hybrid DFT (HSE06) predicts that C on O's site next to Sr on Zr's site in monoclinic ZrO2 in P21/c (charge -1, spin 1/2, on the O site with 3 Zr at a mean 2.09 Å, about C1 symmetry, nucleus: Zr with 6 O at 2.04 to 2.32 Å and 1 C at 2.27 Å, 2.27 Å from the atom with the most spin) (remark: the sign means little, as η is near 1) has a quadrupolar coupling constant of ⁹¹Zr of 30.1 MHz and a ηQ of 0.90. HSE06 ΔSCF on r²SCAN geometries predicts that an In atom (with a share of the trapped electrons; neighbours O at 2.08, 2.28, 2.34 and 2.40 Å; nearest metal Ga at 2.79 Å; 4.92 Å from the defect) at interstitial H (charge -1; as a hydroxyl; nearest metals Ga at 2.3 Å, Ga at 2.6 Å, Zn at 2.6 Å, Ga at 2.7 Å and In at 2.9 Å) in amorphous In-Ga-Zn oxide (In:Ga:Zn = 3:2:1) (remark: not checked against measurements; a learned potential made the glass; it may ionize in a larger cell; metals trap two of the electrons, and in HSE06 such forms are almost never as stable as charge +1; without the cell's charged background, about 0.2 eV higher per unit of positive charge) has a ΔEB(In 3d) with respect to the pristine-film In average of -0.50 eV. ωB97X-D3(BJ) gives the gas-phase abstraction Rh(C2H4)2(acac) + O → Rh(CH3C(O)CHC(CH2)O)(C2H4)2 + OH (acac: acetylacetonate) a charge on Rh in the first product from Hirshfeld population analysis of 0.36 e, an interatomic distance R(O-H) of the newly created bond in the second product of 0.98 angstrom, a Mayer bond order of the new O-H bond in the second product of 0.99 and a net charge on O in the second product from Hirshfeld population analysis of -0.17 e. hybrid DFT (HSE06) gives the Mn_Ga-Ge_Ga complex in wurtzite GaN (charge 0, spin 5/2, about C1 symmetry, nucleus: Ga with 4 N at 1.91 to 1.96 Å, 3.18 Å from the atom with the most spin, the lower in isotropic coupling's size of 2 such) an e²qQ/h for ⁶⁹Ga of -9.31 MHz, a ηQ of 0.32, a net spin within the atom's Voronoi cell of 0.007 electrons, a local s-channel spin population (PAW-sphere projection) of 0.002 electrons, a l = 1 component of the spin population in the atom's PAW sphere of 0.002 electrons and a d contribution to the site's PAW-sphere spin magnetisation of 0.002 electrons. RPBE//rev-vdW-DF2 gives SiClI adsorbed on the NiSi (010) facet terminated by nickel and silicon (b axis shortest, c axis longest) (remark: the same calculation in rev-vdW-DF2 missed its lab check) a formation energy referenced to gas-phase HCl, SiH4, HI and H2 of -2.13 eV. r²SCAN+rVV10 gives one Kr atom in organosilicate glass (SiCOH) with CH3/Si = 1 (Si22C22O33H66 model) (at one cell's lowest site, centred 2.64 Å from the nearest atom of the undisturbed glass, closest contact Kr to H 2.80 Å, at rest) (remark: the glass is a bond-switching model) a harmonic wavenumber ν̃ of the highest-frequency guest mode in a rigid glass matrix of 70 cm-1, a rigid-host harmonic frequency ω of guest mode 2 (in descending order of frequency) of 50 cm-1 and a harmonic wavenumber ν̃ of the 3rd highest guest mode in a rigid glass matrix of 50 cm-1. r²SCAN ΔSCF on HSE06 geometries predicts that an O atom (bonded to 1 Ga at 1.85 Å and 2 Al at 1.85 to 1.89 Å; 2.9 Å from the defect's centre; 0.9 Å into the amorphous Al2O3 from the interface at the Ga face (0001) of Al0.25Ga0.75N) at an N vacancy with added F (charge +2; 1.4 Å into the Al0.25Ga0.75N from the interface at the Ga face (0001) of Al0.25Ga0.75N) in a stack of Al2O3 on (0001)-oriented Al0.25Ga0.75N (remark: atoms' shifts narrowly missed their lab check; one small model of the interface; the glass has partly ordered) has an O 1s core-level shift (CLS) referenced to the same atom in the defect-free cell of 1.14 eV. r²SCAN with a full core hole predicts that an O atom (neighbours Ga at 1.82 Å (which has 4 O), Ga at 1.84 Å (4 O), In at 2.24 Å (6 O); 1.98 Å from the defect) at an O vacancy (charge +2; the missing O was bonded to 1 In and 2 Ga; nearest metals Ga at 2.2 Å, Ga at 2.3 Å, In at 2.5 Å, Ga at 2.8 Å and Ga at 3.6 Å) in indium gallium oxide (amorphous, 1 In per 1 Ga) (1 eV broadening, energy scale calibrated to ZnO's measured peak) (remark: not checked against measurements; a learned potential made the glass) has an O K-edge absorption intensity at the top of peak 1 of 2 (as a cross section) of 1.54 Mb and a σ_abs at O K-edge peak 2 of 2 of 0.66 Mb. hybrid DFT (HSE06) gives the V_N-Zn_Al complex in 2H-AlN (charge +1, spin 1/2, about Cs symmetry, nucleus: N with 4 Al at 1.85 to 1.91 Å, 1.85 Å from the atom with the most spin, mean of 2 alike) a ¹⁴N HFC principal value Aii (lowest in magnitude) of 3.69 MHz, a nitrogen-14 hyperfine interaction tensor eigenvalue with the middle absolute value of 3.75 MHz, a principal ¹⁴N hyperfine coupling constant of largest magnitude of 8.34 MHz and a core spin-polarisation contribution to the ¹⁴N Fermi contact term of -1.36 MHz. PBEsol on rescaled r²SCAN geometries gives a freestanding 1.12-nm-thick (100)-oriented thin film of PdSi in Pnma (16 atomic layers, both faces Si-terminated and cut 0.97 Å above the next Pd layer) (remark: this method missed its lab check on elements' work functions) a WF of 4.90 eV. r²SCAN on HSE06 geometries predicts that substitutional vanadium on the Ti site in anatase TiO2 in I4_1/amd (charge 0, spin 1/2, about Cs symmetry, nucleus: V with 6 O at 1.77 to 2.08 Å, part of the defect and with the most spin) (remark: not checked against measurements) has a quadrupole coupling constant e²qQ/h for ⁵¹V of -5.18 MHz. HSE06 on r²SCAN geometries predicts that an H atom (of a hydroxyl; nearest O at 0.993 and 2.55 Å; its O has Zn at 1.96 Å (which has 4 O), Zn at 2.00 Å (5 O), In at 2.20 Å (6 O); H at 1.54 Å) at two interstitial H from a split H2 (charge 0; as one H on metal and a hydroxyl; the metals nearest to either H are Zn at 1.6 Å, Zn at 2.4 Å, Zn at 2.4 Å, Zn at 2.5 Å and In at 2.6 Å) in indium zinc oxide (amorphous, 1 In per 2 Zn) (remark: such values missed their lab check, which had only other elements; a learned potential made the glass) has a ²H quadrupole coupling constant C_Q of 0.212 MHz and an asymmetry parameter η of the electric field gradient tensor of 0.06. harmonic transition-state theory on RPBE//rev-vdW-DF2 predicts that CH3CH(CH3)OH(ads) → CH3CH(CH3)O(ads) + H(ads) on Mo(110) at a CO precoverage of 10.7 nm⁻² (1.12 nm² cell) (remark: may be too fast, as any rise to the separated fragments isn't counted) has a log10 of the unblocked reaction probability per gas-surface encounter at 300 °C (no blocking by the layer) of -27.9. r²SCAN on HSE06 geometries gives the Hf_Si-B_Si complex in quartz (SiO2) in P3_221 (charge 0, spin 1/2, about C1 symmetry, nucleus: Si with 4 O at 1.60 to 1.62 Å, 3.35 Å from the atom with the most spin) a net spin within the atom's Voronoi cell of 0.000 electrons. LAK on r²SCAN geometries predicts that an O atom (bonded to 2 Ga and 2 Zn; to 1 Ga and 3 Zn without the defect; 3.72 Å from the defect) at an O vacancy (charge +2; the missing O was bonded to 1 Ga and 3 Zn; nearest metals Zn at 2.1 Å, Zn at 2.3 Å, Zn at 2.5 Å, Ga at 3.1 Å and Zn at 3.3 Å) in gallium zinc oxide (amorphous, 1 Ga per 2 Zn) (remark: such values missed their lab check; a learned potential made the glass; includes a lasting rearrangement of the glass) has a ¹⁷O quadrupole coupling C_Q (eQV_zz/h) of -3.23 MHz. ωB97X-D3(BJ) predicts that the encounter complex of RhCl3 and CH3CH2I en route to the oxidative-addition product Rh(C2H5)Cl3I in the gas phase (singlet) (remark: a ground state's spin is unsure) has a ΔS with respect to the free reactants at 298 K and 1 bar of -163.1 J/(mol K). DFT (r2SCAN) predicts that brittle cleavage parallel to the (111) crystallographic plane of SrO in Fm-3m (cut between atomic planes 1.49 Å apart, with Sr outermost on one side and O on the other) (remark: may depend on the slab's thickness) has an unrelaxed cleavage energy at full separation of 7.901 J m⁻². B3LYP-D4/C-PCM gives the transition state in the aqueous cleavage of the Si-O bond of Si(CH3)2(OH)-OSiH3 (a cluster model of a low-k organosilicate) by HF with H3O⁺ (3 further explicit waters, etchant at 1 mol/L, its parts already together, direct path with no adduct; at this point: Si-F forms, Si-O breaks and 2 H transfers) a Si–O(leaving group) distance of 1.805 angstrom, a magnitude of the imaginary frequency ν‡ of 199 cm-1, a Si-F distance (forming bond) of 2.403 angstrom and an angle between the incoming and leaving groups at the reaction center of 169 deg. hybrid DFT (HSE06) gives substitutional vanadium on the Si site in Si2N2O in Cmc2_1 (net spin 0 μB at charge +1 and 1 μB at charge 0) (remark: such values missed their lab check) a reorganization energy in charge state +1, from the optimized geometry of charge state 0 of 0.89 eV, a SHR in charge state +1, from the geometry of charge state 0 of 14, an effective phonon frequency ħΩ for charge state +1 in the +1/0 configuration coordinate diagram of 55 meV, a reorganization energy in charge state 0, from the optimized geometry of charge state +1 of 0.91 eV, a SHR in charge state 0, from the geometry of charge state +1 of 14 and an effective phonon frequency ħΩ for charge state 0 in the +1/0 configuration coordinate diagram of 54 meV. DFT (PBEsol) predicts that Ge at the Mo/TiN coincidence phase boundary, (110) plane of Mo against the Ti-terminated (111) plane of TiN (one solute atom per 0.98 nm², matched at 14:13 surface cells, rotated by 0.8°, TiN strained by 0.2% and -2.7%) (remark: the same calculation in r2SCAN missed its lab check; an idealized interface, with no sites tried inside the TiN) has a solute-induced change in the work of separation per solute atom in the Rice-Wang model, solute on the TiN side after fracture (negative = embrittling) of -0.22 eV. rev-vdW-DF2 predicts that HCOO adsorbed on Ru(10-15) precovered with 1.8 (EtCp) per nm² (1.69 nm² cell) (remark: this method missed its lab check on clean surfaces; the clean surface's cell may differ in width) has a ΔE_ads relative to the clean surface (positive = weaker adsorption) of -0.12 eV. LAK on r²SCAN geometries predicts that F-43m BP with [Te_P] = 1.3×10²¹ cm⁻³ (3.12% of P sites) (periodic array of neutral dopants, at the undoped r2SCAN lattice, no spin-orbit coupling) (remark: not checked against measurements) has an electron–dopant scattering potential (rms matrix element × cell volume) for states 0.69 Å⁻¹ apart and 0.04 eV from the band edge of 17 eV Å³. PBEsol on HSE06 geometries gives the Zn_Sn-Nb_Sn complex in tetragonal rutile SnO2 (charge 0, spin 1/2, about Cs symmetry, nucleus: Sn with 6 O at 2.04 to 2.09 Å, 4.82 Å from the atom with the most spin, mean of 2 alike) a net spin within the atom's Voronoi cell of -0.001 electrons. r²SCAN+rVV10 gives (Mg, Ti) co-doped layered hexagonal GaN with 8.33% Mg and 8.33% Ti on the cation sites, layers held flat (clamped to the wurtzite phase's (0001) plane at 0% biaxial strain, one quasi-random Ga40Mg4Ti4N48 cell) a volume/cation of 21.80 Å3, a c/a ratio of 1.530 and a mean in-plane stress (tensile positive) of -20.0 GPa.